Calculated properties

Formula & Symmetry & System & Theory & Remark & Result \\
\hline
Cd4HgS4Te & Imm2 & - & HSE & - & V/N 27 Å^3/atom \\
Hf3FePt12 & P4/mmm & neutral Hf vacancy (site 2 of 2), 32-atom cell & PBEsol+DMFT & - & largest persistent d-electron local moment in the paramagnet 3.182 Bohr magnetons; max. instantaneous d moment 3.286 Bohr magnetons \\
(10$\bar{1}$0) LaRuIn surface & P$\bar{6}$2m, No. 189 & 12.9-Å-thick slab & r2SCAN+SOC & doubtful: it includes the strain energy of another functional's geometry & γ$_{surf}$ 1.0 J m-2 \\
Cs$_{2}$NH$_{5}$ & Cm, No. 8 & - & GGA-PBEsol & - & K$_{0}$ 10 GPa \\
PdNi2Si2 & P4/mbm & neutral Ni vacancy, 30-atom cell, from the pure elements & GGA-PBEsol & - & ΔE$_{f}$ 1.2 eV \\
cubic Mg$_{2}$Ge & - & tin replacing magnesium (Sn$_\text{Mg}$), 1/32 substitution & r²SCAN & - & ΔE$_{sub}$ 1.9 eV \\
VNi2Al & Fm-3m & (110) surface, 8.1 Å film & GGA-PBEsol & - & work function φ 4.6 eV \\
MoRu10Co & R-3 & Ir substituting for Co, 1 in 4 & HSE & - & DOS within ~0.4 eV of E$_{F}$ 0.802 states/eV per atom \\
(110) Ba$_{3}$MgAg$_{2}$ surface & P4/mmm, No. 123 & 8.6-Å-thick slab & HISS & - & calculated E$_{gap}$ 0.0 eV \\
MgZn$_{4}$S$_{4}$Se & Imm2, No. 44 & lithium replacing magnesium (Li$_\text{Mg}$), 1/5 substitution & r²SCAN & - & ΔE$_{sub}$ 1.9 eV \\
CuFeCoSnGe & Pmma, No. 51 & - & r²SCAN & - & DOS within ~0.4 eV of E$_{F}$ 0.589 states/eV per atom; DOS spin polarization near E$_{F}$ -24.51 %; max. atomic spin moment m$_{s}$ 2.451 Bohr magnetons \\
PdNi3GeSi & P3m1 & Au substituting for Pd, 1 in 6 & rev-vdW-DF2 & - & DOS within ~0.4 eV of E$_{F}$ 0.502 states/eV per atom \\